Calculated properties

Within r²SCAN+rVV10 with HSE06 band edges, TlI(001) (Cmcm) on a Sc₂Se₃(001) (Fddd) substrate is found to have a VBO (TlI − Sc₂Se₃) of -0.590 eV and a CBO (TlI − Sc₂Se₃) of 0.411 eV. Fm-3m NaF(100) on F-43m GaN(110), fit 2 was studied in r²SCAN+rVV10 with HSE06 band edges, where its VBO (NaF − GaN) equals -3.47 eV and its CBO (NaF − GaN) equals 2.36 eV. ZnS(100) (F-43m) on a Bi₂TeO₆(010) (Cmce) substrate was studied in r²SCAN+rVV10 with HSE06 band edges, where its VBO (ZnS − Bi₂TeO₆) equals 1.72 eV and its CBO (ZnS − Bi₂TeO₆) equals 2.15 eV. Within r²SCAN+rVV10 with HSE06 band edges, SrZn₂As₂(0001) (P-3m1) on a Sb₂Te₃(0001) (R-3m) substrate is found to have a VBO (SrZn₂As₂ − Sb₂Te₃) of 0.486 eV and a CBO (SrZn₂As₂ − Sb₂Te₃) of 1.36 eV. MgTe₂(100) (Pa-3) on a Si₂CN₄(100) (Aea2) substrate was studied in r²SCAN+rVV10 with HSE06 band edges, where its VBO (MgTe₂ − Si₂CN₄) equals 1.74 eV and its CBO (MgTe₂ − Si₂CN₄) equals -2.28 eV. Fm-3m RbH(110) on Cmcm Al2TiO5(010) was studied in r²SCAN+rVV10 with HSE06 band edges, where its VBO (RbH − Al₂TiO₅) equals 3.00 eV and its CBO (RbH − Al₂TiO₅) equals 2.18 eV. Ba₄Sb₂O(001) (I4/mmm) on a CdGeAs₂(100) (I-42d) substrate was studied in r²SCAN+rVV10 with HSE06 band edges, where its VBO (Ba₄Sb₂O − CdGeAs₂) equals 0.359 eV and its CBO (Ba₄Sb₂O − CdGeAs₂) equals 0.862 eV. Cmc21 Ge2ON2(110) on Pbca HfO2(010) was studied in r²SCAN+rVV10 with HSE06 band edges, where its VBO (Ge₂ON₂ − HfO₂) equals 0.554 eV and its CBO (Ge₂ON₂ − HfO₂) equals -0.997 eV. Zn₂SnO₄(001) (Imma) [spinel (100)] on a Cu₂CdGeTe₄(001) (I-42m) substrate was studied in r²SCAN+rVV10 with HSE06 band edges, where its VBO (Zn₂SnO₄ − Cu₂CdGeTe₄) equals -1.98 eV and its CBO (Zn₂SnO₄ − Cu₂CdGeTe₄) equals 0.308 eV. ZnGa₂O₄(110) (Fd-3m) on a CrSBr(001) (Pmmn) substrate was studied in r²SCAN+rVV10 with HSE06 band edges, where its VBO (ZnGa₂O₄ − CrSBr) equals -0.395 eV and its CBO (ZnGa₂O₄ − CrSBr) equals 2.29 eV. Within r²SCAN+rVV10 with HSE06 band edges, ZnSe(110) (F-43m) on an IrP₃(110) (Im-3) substrate is found to have a VBO (ZnSe − IrP₃) of -1.57 eV and a CBO (ZnSe − IrP₃) of 0.0743 eV. Within r²SCAN+rVV10 with HSE06 band edges, Fm-3m LuN(100) on Fd-3m Si(111), fit 2 is found to have a VBO (LuN − Si) of -0.346 eV and a CBO (LuN − Si) of -0.397 eV.